Al2Cd2Se3Te2 (P-3m1), (0001) plane strained biaxially by +3% / r²SCAN0 / calculated E_gap 2.82 eV
Ta5Ge2C3 (R-3m) / PET-OMAD-S (machine-learned potential) / E_f -0.59 eV atom⁻¹
La2Ir3AlSi4 (P-4m2), at 1.5 GPa / r2SCAN / lattice constant a 4.184 Å / unit-cell edge length c 10.18 Å / volumetric mass density 9.257 g/cm³ / mean nearest-neighbour distance 2.599 Å / mean distance d_avg of the 4 nearest atoms from the Al site 2.538 Å
silane (C2/c), at 2 gigapascals / r²SCAN+D3(BJ) / calculated lowest direct bandgap 6.322 eV
Al4GaPAs4 (R3m) / HSE06 / calculated E_gap 1.95 eV
FeS (P-6m2), on the lattice of TiS / PBEsol / bulk modulus B 63 GPa [lab value: unstrained FeS (troilite): bulk modulus = 82 GPa (single crystal, isothermal, diamond-anvil XRD)]
Y3NiCd2 (P-3m1), on the lattice of Y3PtCd2 / rev-vdW-DF2 / average DOS within approximately ±0.2 eV of the Fermi level 0.686 states/eV per atom
W2Co3PtNi2 (Pmm2) / optB88-vdW / average DOS within approximately ±0.2 eV of the Fermi level 0.793 states/eV per atom
Mo5Co (Cmmm) / PBEsol / volumetric mass density 10.19 g/cm³ / mean nearest-neighbour distance 2.637 Å / lattice constant a 3.133 Å / lattice parameter b 12.96 Å / unit-cell edge length c 4.323 Å / mean first-shell distance ⟨R⟩ for the Mo site 2.769 Å
V2La3O7 (I4/mmm) / CHGNet 0.3.0 (machine-learned potential) (remark: not the ground state; without LO-TO splitting) / highest optical phonon frequency at Γ 580 cm^-1
SnGaPu (P6/mmm) / v2-sregTM / reflectance R at λ = 589 nm 60.62 % / n at 589 nm 3.614 / optical extinction coefficient at a wavelength of 589 nm 3.927 / n at 193 nm 0.916 / optical extinction coefficient at a wavelength of 193 nm 2.365
MgMoN2 (P63/mmc), +1% uniaxial strain along [11-20] / PBEsol0 / calculated E_gap 2.01 eV
Cu5Pt6Co (Immm) / PBEsol+DMFT / calculated E_gap 0.00 eV
TaVO5 (Pmc21), +4.5% biaxial strain in the (001) plane, other dimensions held / PBEsol (remark: doubtful) / hole eff. mass (directional harmonic avg.) 5.603 m₀
Rn (P6_3/mmc) / HSE06+D3 / calculated E_gap 6.07 eV
Rh2ScLaTe2 (P-4m2) / r2SCAN / calculated E_gap 0.65 eV